Computed values

hexagonal LuTa7O19 (space group P-6c2, no. 188) by r2SCAN+rVV10 → shear modulus 67 GPa, Young's modulus (Y) 181 GPa
orthorhombic Y3ZrN4 (space group Cmmm, no. 65) by r2SCAN → shear modulus 144 GPa, Young's modulus (Y) 345 GPa
trigonal Na2In3Ge (space group P3m1, no. 156) by r2SCAN → shear modulus 19 GPa, Young's modulus (Y) 48 GPa
tetragonal SrMnPF (space group P4/nmm, no. 129) by r2SCAN → shear modulus 40 GPa, Young's modulus (Y) 99 GPa
orthorhombic NbRhP (space group Pnma, no. 62) by r2SCAN → shear modulus 90 GPa, Young's modulus (Y) 241 GPa
tetragonal La2SnTe (space group I4_1/amd, no. 141) by r2SCAN → shear modulus 29 GPa, Young's modulus (Y) 73 GPa
ZnGa2GeN4 (space group Pmn21) by r2SCAN → shear modulus 109 GPa, Young's modulus (Y) 275 GPa
orthorhombic GeS (space group Pnma) by r2SCAN+D4 → shear modulus 23 GPa, Young's modulus (Y) 54 GPa
LiGaO2 (space group Pna21) by r2SCAN → shear modulus 50 GPa, Young's modulus (Y) 129 GPa
monoclinic NbNi2Te3 (space group P2_1/m, no. 11) by r2SCAN+rVV10 → shear modulus 20 GPa, Young's modulus (Y) 51 GPa
rhombohedral ZnIn4P4S (space group R3m, no. 160) by r2SCAN → shear modulus 33 GPa, Young's modulus (Y) 85 GPa
tetragonal Fe5Al4Si (space group P4/mmm, no. 123) by r2SCAN → shear modulus 100 GPa, Young's modulus (Y) 249 GPa
triclinic Ti2ON2 (space group P1, no. 1) by r2SCAN → shear modulus 115 GPa, Young's modulus (Y) 295 GPa
trigonal NaZr2AsTe2 (space group P-3m1, no. 164) by r2SCAN → shear modulus 33 GPa, Young's modulus (Y) 82 GPa
pyrochlore Hg2Ni2OF6 by r2SCAN → shear modulus 34 GPa, Young's modulus (Y) 92 GPa
orthorhombic sodium nitrite (space group Imm2, no. 44) by r2SCAN → shear modulus 13 GPa, Young's modulus (Y) 34 GPa
Y3Pd2 (space group R-3) by r2SCAN+rVV10 → shear modulus 10 GPa, Young's modulus (Y) 27 GPa
monoclinic Zn3In2Te6 (space group C2, no. 5) by r2SCAN+U → shear modulus 19 GPa, Young's modulus (Y) 48 GPa
orthorhombic CaMgCu10 (space group Pmmm, no. 47) by r2SCAN → shear modulus 48 GPa, Young's modulus (Y) 125 GPa
tetragonal PrScGe (space group I4/mmm, no. 139) by r2SCAN → shear modulus 47 GPa, Young's modulus (Y) 115 GPa
CoAsS (space group Pca21) by r2SCAN+rVV10 → shear modulus 123 GPa, Young's modulus (Y) 290 GPa
orthorhombic Y3Sb2Te (space group Immm, no. 71) by r2SCAN+rVV10 → shear modulus 41 GPa, Young's modulus (Y) 102 GPa
orthorhombic CaBeO2 (space group P2_12_12_1, no. 19) by r2SCAN → shear modulus 62 GPa, Young's modulus (Y) 163 GPa
orthorhombic RbMgAlF6 (space group Imma, no. 74) by r2SCAN+rVV10 → shear modulus 43 GPa, Young's modulus (Y) 106 GPa
half-Heusler TiPtSn (space group F-43m) by r2SCAN → shear modulus 63 GPa, Young's modulus (Y) 166 GPa
trigonal tungsten sulfide selenide (space group P-3m1, no. 164) by r2SCAN+rVV10 → shear modulus 40 GPa, Young's modulus (Y) 98 GPa
monoclinic P4Se5 (space group P2_1, no. 4) by r2SCAN+rVV10 → shear modulus 5 GPa, Young's modulus (Y) 13 GPa
monoclinic Pd6Ag3Te (space group P2_1/m, no. 11) by r2SCAN → shear modulus 37 GPa, Young's modulus (Y) 101 GPa
monoclinic Ti2Nb2C3 (space group C2/m, no. 12) by r2SCAN → shear modulus 135 GPa, Young's modulus (Y) 336 GPa
TlGdMo2O8 (space group Pbcn) by r2SCAN+U → shear modulus 15 GPa, Young's modulus (Y) 39 GPa
orthorhombic TiSeCl (space group Pnma, no. 62) by r2SCAN+D4 → shear modulus 17 GPa, Young's modulus (Y) 43 GPa
rhombohedral Zr3N (space group R-3c, no. 167) by r2SCAN → shear modulus 69 GPa, Young's modulus (Y) 179 GPa